{"compound": "Ti", "space_group": "P63/mmc", "system": "slip by 1/3[-1-123] on (11-22)", "method": "RPBE on r2SCAN geometries", "remark": "not checked against measurements", "unstable stacking fault energy (relaxed only along the normal) [mJ/m²]": 1082}